DFT results

LDA predicts that a neutral S-on-Pb antisite (S_Pb) (site 1 of 6) in Pb₆SnS₃Se₄ in P1 (relative to the pure elements, supercell of 28 atoms) (remark: doubtful: it includes the strain energy of another functional's geometry) has a ΔEf of 2.18 eV.